Simulation summary

| formula | space group | system | functional | result |
|---|---|---|---|---|
| tellurium(VI) oxide | C2/m, No. 12 | 2D sheet, 3-layer | r2SCAN+D3(BJ) | CBM effective mass 0.43 m_0 |
| Al5Ga3P2Sb6 | Pm | - | PBEsol | formation energy per atom -0.14 eV/atom |
| InPd3(311) slab | Pm-3m, No. 221 | 4.8 Å thick | r²SCAN | electronic DOS in a window of about ±0.2 eV centered on the Fermi energy 0.566 states/eV per atom |
| GaIn4P2As3 | C2, No. 5 | Cd_In (next to 3 As and 1 P), site fraction 1/12 | PBEsol | ΔE_sub 0.86 eV |
| IrZr2P(001) slab | P21/m, No. 11 | 14.1 Å thick | r2SCAN+SOC | electronic DOS in a window of about ±0.2 eV centered on the Fermi energy 0.588 states/eV per atom |
| Zn2Rh4Sr3(001) slab | C2/m, No. 12 | 8.3 Å thick | MS-PBEl | electron work function 2.69 eV |
| Sc3HfSn2C2 | P3m1 | (11-20) surface, 5.0 Å film | HISS | calculated bandgap 0.00 eV |
| HgAgF6 | P-1, No. 2 | neutral F_i, 32-atom supercell | r²SCAN | electronic DOS in a window of about ±0.4 eV centered on the Fermi energy 0.201 states/eV per atom |